Simulation summary

HSE gives monoclinic Mg3Pb4Se7 [C2/m, No. 12] a computed E_g (direct) of 1.682 eV. GGA-PBEsol predicts that Pd8As2P [C2/m] (remark: without LO-TO splitting) has a highest phonon wavenumber at q = 0 (without LO–TO splitting) of 316 1/cm. LDA gives orthorhombic Al10CoNi3Ti2 [Amm2, No. 38] an electronic DOS in a window of about ±0.4 eV centered on the Fermi energy of 0.376 states/eV per atom. LDA gives monoclinic Cd3SSeTe [Cc, No. 9] (remark: doubtful: it includes the strain energy of another functional's geometry) a formation energy of -0.49 eV/atom. MS0 predicts that Br at the Te position in trigonal Mo3Se7TaTe [P3m1, No. 156] (1 in 4) (remark: doubtful: it includes the strain energy of another functional's geometry) has a substitution energy E_sub of 0.45 eV. r²SCAN gives the (110) cubic MnRhTe surface [F-43m, No. 216] (10.7 Å film) a net spin moment of 1.35 μB per atom. r²SCAN predicts that monoclinic FeMn2Ni8Pt [Cm, No. 8] has a unit-cell edge length a of 8.789 Å, a cell length b of 5.088 Å, a cell parameter along the c axis of 6.207 Å, a calculated density of 9.936 g/cm³, an average nearest-neighbor distance of 2.495 Å and a β angle of the conventional unit cell of 90.18 °. HSE12+SOC gives a sheet of Nb2TiSe6 an E_vac − E_F of 5.14 eV. HISS predicts that a 2D slab of trigonal Al2Mg2Se3Te2 [P-3m1, No. 164] (1 layer) has a computed E_g (direct) of 3.575 eV and a hole eff. mass (directional harmonic avg.) of 0.517 m0. HSE predicts that Cl at the S position in trigonal CsCu3S2 [P-3m1, No. 164] (1 in 12) has a computed largest energy gap near the Fermi level of 1.178 eV, a computed HOMO-LUMO energy gap ΔE_HL of 1.109 eV, a net spin magnetic moment per cell of 1 μB and a maximum local spin moment of 0.135 μB. HSEsol+SOC predicts that neutral antisite As on the P sublattice (site 1 of 3) in monoclinic AsNb4P3 [Pc, No. 7] (32-atom cell) (remark: doubtful) has a computed HOMO-LUMO energy gap ΔE_HL of 0.245 eV. HSE gives the (11-20) surface of RbK5P2 [P3m1] (14.1 Å film) an average nearest-neighbor distance of 3.290 Å, a geometric slab thickness excluding atomic radii of 14.22 Å and a shortest interatomic distance of 3.140 Å. r²SCAN gives a neutral vacant Ga site in hexagonal Ag3CaGa2 [P6/mmm, No. 191] (36-atom cell, from the pure elements) an energy of formation of 0.71 eV. HISS predicts that In substituting for Pd (11-fold site) in Pd5AuAs [P4/mmm] (1 in 20) has an electronic DOS in a window of about ±0.4 eV centered on the Fermi energy of 0.319 states/eV per atom. GGA-PBEsol predicts that orthorhombic AlZr2 [Cmcm, No. 63] has an atomic volume of 20.0 A^3/atom. GGA-PBEsol gives hexagonal Co3MnNi3 [P63/m, No. 176] a computed E_g of 0.00 eV. LDA gives the (110) monoclinic C5Zr6 surface [C2/m, No. 12] (9.5 Å film) (remark: doubtful: it includes the strain energy of another functional's geometry) a γ_surf of 2.77 J/m². GAM gives monoclinic IrK4O4 [C2/m, No. 12] a computed largest energy gap near the Fermi level of 0.641 eV and a computed HOMO-LUMO energy gap ΔE_HL of 0.641 eV. r²SCAN predicts that a neutral La vacancy in LaYCN2O2 [P3m1] (28-atom cell) has a net spin magnetic moment per cell of 3 μB and a maximum local spin moment of 0.749 μB. PET-OMat-S (machine-learned potential) predicts that tetragonal CaFeGe2Ir [I-4m2, No. 119] has a Hill-averaged shear modulus G_H of 50.51 GPa, an E_Hill of 130.6 GPa, a second-order elastic constant C11 of 178.7 GPa, a second-order elastic constant C12 of 61.32 GPa, a second-order elastic constant C13 of 80.79 GPa and a second-order elastic constant C33 of 144.6 GPa. HSE gives the (110) cubic Al2CuNi surface [Fm-3m, No. 225] (8.2 Å film) (remark: doubtful: it includes the strain energy of another functional's geometry) a γ_surf of 1.44 J/m². PBEsol+D3(BJ) gives Nb at the U position in cubic As4U3 [I-43d, No. 220] (1 in 12) an electronic DOS in a window of about ±0.4 eV centered on the Fermi energy of 1.980 states/eV per atom, a spin polarization near the Fermi level of 70.25 %, a net spin magnetic moment per cell of 21.39 μB and a maximum local spin moment of 1.757 μB. GGA-PBEsol predicts that tetragonal P2S6Th [P42/m, No. 84] has an atomic volume of 26.2 A^3/atom. HISS gives a neutral vacant Sb site in cubic BaFe4Sb12 [Im-3, No. 204] (34-atom cell) an electronic DOS in a window of about ±0.4 eV centered on the Fermi energy of 0.196 states/eV per atom, a spin polarization near the Fermi level of 51.72 %, a net spin magnetic moment per cell of 11.01 μB and a maximum local spin moment of 2.520 μB. SOGGA predicts that triclinic AlAsIn3N2P [P1, No. 1] has an electronic DOS in a window of about ±0.4 eV centered on the Fermi energy of 0.058 states/eV per atom. PBEsol+D3 gives rhombohedral Rb4SSe [R-3m, No. 166] a m_e* of 0.30 m0. r²SCAN gives NaCl-type indium arsenide a unit-cell edge length a of 5.682 Å. r²SCAN predicts that a neutral vacant Y site in tetragonal GePRu2Y [I4mm, No. 107] (25-atom cell, from the pure elements) has an energy of formation of 4.29 eV. GGA-PBEsol predicts that Ru at the Fe position in cubic Fe4TaV [F-43m, No. 216] (1 in 16) (remark: doubtful) has a substitution energy E_sub of 0.40 eV. GGA-PBEsol gives orthorhombic CuIrMg3 [Cmcm, No. 63] an atomic volume of 16.1 A^3/atom. TM gives Ga at the Se position (site 1 of 2) in triclinic SeS2 (selenium disulfide) [P1, No. 1] (1 in 12) a net spin magnetic moment per cell of 1 μB and a maximum local spin moment of 0.185 μB. GGA-PBEsol gives the (001) tetragonal InNi4Sn6 surface [I-42m, No. 121] (14.1 Å film) a computed E_g of 0.00 eV.